Computed values

r2SCAN shifted to the HSE06 gap gives TbTmCF2 [P3m1] a refractive index at 589 nm (across c) of 3.39 and a refractive index at 589 nm (along c) of 2.50.
r2SCAN shifted to the HSE06 gap + SOC gives CaSn4Te5 [I4/mmm] a refractive index at 589 nm (across c) of 3.11 and a refractive index at 589 nm (along c) of 4.99.
r2SCAN shifted to the HSE06 gap predicts that orthorhombic RbBi(SCN)4 [P21212] has a refractive index at 589 nm (along a) of 1.97, a refractive index at 589 nm (along b) of 2.37 and a refractive index at 589 nm (along c) of 2.23.
r2SCAN+rVV10 shifted to the HSE06 gap gives trigonal ThP2O6F2 [P-3m1] a refractive index at 589 nm (across c) of 1.66 and a refractive index at 589 nm (along c) of 1.59.
r2SCAN+U shifted to the HSE06 gap predicts that triclinic Cr2MoSiO6 [P1] has a refractive index at 589 nm (at 20° from c) of 2.24, a refractive index at 589 nm (at 29° from a) of 2.27 and a refractive index at 589 nm (at 61° from b) of 2.38.
r2SCAN shifted to the HSE06 gap predicts that monoclinic K4Mo5O15(SeO3)2·2H2O [C2] has a refractive index at 589 nm (at 42° from a) of 1.93, a refractive index at 589 nm (along b) of 1.96 and a refractive index at 589 nm (at 24° from c) of 2.00.
r2SCAN+rVV10 shifted to the HSE06 gap gives ZnIn2Cl2F2 [C2/m] a refractive index at 589 nm (at 23° from c) of 2.17, a refractive index at 589 nm (at 10° from a) of 2.36 and a refractive index at 589 nm (along b) of 2.73.
r2SCAN shifted to the HSE06 gap gives Cs3Bi2F9 [P321] a refractive index at 589 nm (across c) of 1.56 and a refractive index at 589 nm (along c) of 1.55.
r2SCAN shifted to the HSE06 gap gives Sr2YRuO6 [P21/c] a refractive index at 589 nm (at 12° from a) of 2.32, a refractive index at 589 nm (along b) of 2.33 and a refractive index at 589 nm (at 23° from c) of 2.37.
r2SCAN shifted to the HSE06 gap predicts that monoclinic CaPb2PuO6 [P21/c] has a refractive index at 589 nm (nearly perpendicular to the ab plane) of 2.24, a refractive index at 589 nm (along b) of 2.36 and a refractive index at 589 nm (at 3° from a) of 2.40.
r2SCAN shifted to the HSE06 gap predicts that rhombohedral CaGa2P2 [R-3m] has a refractive index at 589 nm (across c) of 3.63 and a refractive index at 589 nm (along c) of 4.03.
r2SCAN+rVV10 shifted to the HSE06 gap predicts that triclinic C14H14N4O4 [P-1] has a refractive index at 589 nm (at 49° from a) of 1.53, a refractive index at 589 nm (at 45° from b) of 1.86 and a refractive index at 589 nm (at 43° from a) of 2.10.
r2SCAN shifted to the HSE06 gap gives KNaCeF6 [P-3] a refractive index at 589 nm (across c) of 1.60 and a refractive index at 589 nm (along c) of 1.64.
r2SCAN shifted to the HSE06 gap + SOC gives hexagonal K4Na2BiSb [P-6m2] a refractive index at 589 nm (across c) of 3.06 and a refractive index at 589 nm (along c) of 2.93.
r2SCAN shifted to the HSE06 gap predicts that tetragonal LiTl4F5 [I4/m] has a refractive index at 589 nm (across c) of 2.14 and a refractive index at 589 nm (along c) of 2.19.
r2SCAN shifted to the HSE06 gap + SOC gives monoclinic Li2PbGeSe2S2 [C2] a refractive index at 589 nm (at 51° from c) of 3.01, a refractive index at 589 nm (along b) of 3.18 and a refractive index at 589 nm (at 13° from a) of 3.41.